* cubic Ti4N3 (space group Pm-3m, No. 221): DFT-r2SCAN formation energy per atom -1.67 eV per atom
* orthorhombic Zr2TiN4 (space group Pnma, No. 62): HSEsol formation energy per atom -1.72 eV per atom
* Ga2Ti3O7 (space group P21/m): r2SCAN+U formation energy per atom -2.60 eV per atom
* orthorhombic Ti3Ta2V4WO20 (space group Cmm2, No. 35): r2SCAN+U formation energy per atom -2.89 eV per atom
* zincblende GaAs (space group F-43m, No. 216): HSEsol formation energy per atom -0.45 eV per atom; vs experimental value: formation enthalpy = -74.1 kJ/mol, or -0.384 eV/atom (zincblende, 298.15 K)
* orthorhombic LaNiAl2 (space group Cmmm, No. 65): DFT-PBEsol formation energy per atom -0.51 eV per atom
* Hg3Cd2ZnP12 (space group C2221): r2SCAN+rVV10 formation energy per atom -0.08 eV per atom
* rhombohedral Ni3WO6 (space group R3, No. 146): r2SCAN+U formation energy per atom -1.60 eV per atom